First-principles data

ordered Si0.5Ge0.5 (Cm, #8) / SevenNet-0 (machine-learned potential) / atomic volume: 21.9 Å^3/atom
MgZrAgTl (F-43m) / PET-OMat-S (machine-learned potential) / arithmetic mean of the Voigt and Reuss shear moduli: 20.60 GPa / Young's modulus (Voigt–Reuss–Hill average): 56.53 GPa / elastic tensor component C11: 85.68 GPa / elastic tensor component C12: 67.54 GPa / elastic tensor component C44: 35.34 GPa / Poisson's ratio νH in the Hill approximation: 0.372